formula  system  functional  remark  surface deformation energy [eV]  E_def(adsorbate) [eV]  interaction energy (E_int) of the distorted fragments, adsorbate and surface [eV]  non-local van der Waals contribution to the adsorption energy [eV]  ΔZPE of adsorption [eV]  top harmonic vibrational wavenumber of the adsorbate [1/cm]
AsH3/a-HfO2 (6.7 F nm⁻²)  coverage 0.84 per nm², intact  r²SCAN+rVV10  one small patch, and a learned potential made the glass; the surface is metastable, as it has a lower form; a bond of the surface opens  0.17  0.07  -0.96  -0.16  0.07  2290